According to PBEsol + Landauer transport, the bcc-W Σ11[1$\bar{1}$0](113) STGB with B impurities (interstitial, 1.0 solute atoms per nm²) (remark: the same calculation in r2SCAN missed its lab check on pure metals' clean boundaries; may not be converged) has a solute contribution to the specific grain boundary resistance of -0.010 fΩ m², a resistance-area product of 1.23 fΩ m², an average reflection probability R of 53.7 % and a Landauer conductance per unit area of 0.4371 ×10¹⁵ S/m².
At the PBEsol + SOC + Landauer transport level, Zn at the Σ7 (321)[-111] symmetric tilt grain boundary in fcc Ir (substituting for Ir, 1.21 solute atoms per nm²) (remark: the same calculation in r2SCAN missed its lab check on pure metals' clean boundaries; may not be converged) shows a solute contribution to the specific grain boundary resistance of 0.016 fΩ m², a resistance-area product of 0.759 fΩ m², an average reflection probability R of 59.2 % and a Landauer conductance per unit area of 0.7802 ×10¹⁵ S/m².